DFT results

The (100) surface of Mg5Sb (space group Cmmm) (8.9 Å film) was studied in r²SCAN, where its computed energy band gap equals 0.00 eV. Ru substituting for Y in YB6 (space group Pm-3m) (1 in 8) was studied in LDA, where its density of states within about 0.4 eV of the Fermi energy equals 0.123 states/eV per atom. The (101) surface of Gd2O2Te (space group I4/mmm) (11.2 Å film) was studied in MACE-MPA-0 (machine-learned potential), where its surface energy equals 0.96 J m⁻². Within r2SCAN+D3(BJ), neutral vanadium on the titanium site (site 2 of 3) in Ti3VSi2Ge2 (space group Pmmm) (32 atoms/cell) is found to have a density of states within about 0.4 eV of the Fermi energy of 0.597 states/eV per atom. A neutral cadmium-site vacancy in CdAs2 (space group Pna21) (supercell size: 24 atoms, chemical potential limit: Cd-rich) was studied in r2SCAN+rVV10, where its formation energy equals 2.42 eV. Within PBEsol, a neutral barium-site vacancy (11-fold site) in Ba2Ag (space group P31m) (27 atoms/cell) is found to have an average displacement of first-nearest-neighbor atoms away from the defect site of -0.123 Å and a maximum host-atom displacement Δr_max of 1.246 Å. Within SCAN+rVV10, MnAu4Ag (space group P4/mmm) (remark: not the ground state) is found to have a density of states within about 0.2 eV of the Fermi energy of 0.309 states/eV per atom, a spin polarization near the Fermi level of -12.37 % and a max. atomic spin moment ms of 4.211 μB. Magnesium at the bismuth position in tetragonal zircon BiVO4 (site fraction 1/6) was studied in r²SCAN, where its substitutional energy equals -0.56 eV. Within PBEsol, the (001) face of MgY2F8 (space group C2/m) (12.9 Å slab) is found to have a surface energy of 0.66 J m⁻². Within SevenNet-0 (machine-learned potential), cadmium at the bismuth position (8-fold site) in MgLa3Bi5 (space group P63/mcm) (site fraction 1/20) is found to have a substitutional energy of 0.28 eV. The (100) surface of RbCl2 (space group I4/mmm) (11.2 Å film) was studied in r2SCAN+SOC, where its CBM depth below vacuum equals 3.36 eV. The (100) face of CSi7 (space group C2/m) (3.7 Å slab) was studied in r²SCAN, where its ⟨dNN⟩ equals 2.147 Å, its slab thickness d between the centres of the outermost atoms equals 2.699 Å and its shortest interatomic distance d_min equals 1.786 Å. Mn substituting for Zn (site 2 of 2) in MgZn2O3 (space group P-3m1) (1 in 16) was studied in r²SCAN, where its a-axis lattice constant equals 3.009 Å, its lattice constant c equals 14.74 Å, its average distance from the dopant site to its 6 nearest neighbors equals 2.168 Å and its change in average atomic volume equals 0.527 %. Indium at the hafnium position in Hf2ZrTiSe8 (space group C2/m) (site fraction 1/8) was studied in HSE06+D3(BJ), where its computed max. energy gap near EF equals 0.758 eV and its computed E_LUMO − E_HOMO equals 0.000 eV. Tin at the indium position (10-fold site) in BaLa3In2 (space group Pmc21) (site fraction 1/8) was studied in r²SCAN, where its a-axis lattice constant equals 5.689 Å, its unit-cell parameter b equals 10.01 Å, its lattice constant c equals 7.302 Å, its average distance from the dopant site to its 10 nearest neighbors equals 3.523 Å and its change in average atomic volume equals -0.471 %. Within EAM (force field), the (11-20) face of NiAgCu2 (space group R3m) (6.6 Å slab) is found to have a surface energy of 1.38 J m⁻².